DFT results

Cs<sub>4</sub>Ag<sub>2</sub>VPS<sub>8</sub> (P-1, triclinic)
functional: derived from DFT (r²SCAN)
r2SCAN mean-field band gap underlying one-shot GW: 1.73 eV